Simulation summary

## Ti3Mo2Co [P4/mmm]
r2SCAN results
lowest optical phonon at the zone centre (negative if imaginary): 82.70 cm⁻¹

## Ag2HgSiTe4 [I-42m]
LDA results
volume: 29.7 Å³ per atom

## Ca2PdSi [#38]
LDA+SOC results
remark: doubtful: it includes the strain energy of another functional's geometry
formation energy: -0.64 eV per atom

## RbLaSTe [#160]
PBEsol results
bulk modulus: 33 GPa

## Hf2MoN3 [#71]
LDA results
remark: doubtful: it includes the strain energy of another functional's geometry
formation energy: -1.68 eV per atom

## CaThI4Br2 [#5]
PET-MAD-S 1.6+D3(BJ) (machine-learned potential) results
bulk modulus: 12 GPa

## Zr4CN [Cmmm], +2% biaxial strain in the (010) plane, other dimensions held
PBEsol results
remark: without LO-TO splitting
highest zone-center phonon: 574 cm⁻¹

## CsTlCu2Br3Cl [#1]
PBEsol results
bulk modulus: 9 GPa

## Ta2AlC [#166]
r²SCAN+D3(BJ) results
calculated band gap: 0.00 eV
measured: Ta2AlC (211 MAX phase, P63/mmc): band gap 0 eV (a metal, no gap)

## Zr2AuAg [P4/mmm]
r2SCAN results
resistivity times mean free path, ρλ (in the basal plane): 5.913 10⁻¹⁶ Ω m²
resistivity times mean free path, ρλ (along c): 8.759 10⁻¹⁶ Ω m²

## TaVPt2Al2 [#115]
vdW-DF-C09 results
formation energy: -0.52 eV per atom

## BaLaN4 [#5]
PBEsol results
phonon-limited resistivity at 300 K: 22.0 μΩ cm